First-principles data

## Rh7Pt2 (C2/m)
rev-vdW-DF2 results
theoretical density: 14.47 g/cm3
formation energy with respect to competing phases: 0 meV atom⁻¹
electronic density of states at the Fermi level N(EF): 1.43 per eV per atom

## Hf5Sn4 (P63/mcm)
r²SCAN+rVV10 results
theoretical density: 11.83 g/cm3
formation energy with respect to competing phases: -34 meV atom⁻¹
cohesive energy (E_coh): 5.74 eV per atom
electronic density of states at the Fermi level N(EF): 0.41 per eV per atom

## Y5SnSe4 (I4/m)
r²SCAN+rVV10 results
theoretical density: 5.84 g/cm3
formation energy with respect to competing phases: 2 meV atom⁻¹
cohesive energy (E_coh): 5.43 eV per atom
electronic density of states at the Fermi level N(EF): 0.39 per eV per atom

## Ho3Sc2S7 (Cm)
r2SCAN results
theoretical density: 5.34 g/cm3
formation energy with respect to competing phases: 4 meV atom⁻¹
electronic density of states at the Fermi level N(EF): 0.12 per eV per atom

## Au2ZnAl2 (Pmmn)
r2SCAN results
theoretical density: 9.91 g/cm3
formation energy with respect to competing phases: 20 meV atom⁻¹
cohesive energy (E_coh): 3.46 eV per atom
electronic density of states at the Fermi level N(EF): 0.25 per eV per atom

## Zr3Sn7O20 (Cmmm)
r2SCAN results
theoretical density: 6.37 g/cm3
formation energy with respect to competing phases: 42 meV atom⁻¹
cohesive energy (E_coh): 5.58 eV per atom

## Ca2PtAg (P21/m)
r2SCAN results
theoretical density: 6.52 g/cm3
formation energy with respect to competing phases: -1 meV atom⁻¹
cohesive energy (E_coh): 3.85 eV per atom
electronic density of states at the Fermi level N(EF): 0.35 per eV per atom

## Cs2LiNbS4 (Fddd)
r²SCAN+rVV10 results
theoretical density: 3.25 g/cm3
formation energy with respect to competing phases: -8 meV atom⁻¹
cohesive energy (E_coh): 4.26 eV per atom